crystal & symmetry & system & functional & calculated band gap [eV] \\
\hline
cubic Sr3PCl3 & Pm-3m, no. 221 & - & HSE & 2.40 \\
trigonal Cd2Zn4S3Se3 & P3m1, no. 156 & +1% biaxial strain in the (10-10) plane, other dimensions held & mBJ & 2.03 \\
tetragonal Ga2PBi & P-4m2, no. 115 & on the lattice of Ga2PSb & mBJ & 0.25 \\
rhombohedral Sn2GePb5 & R3m, no. 160 & - & HSE & 0.00 \\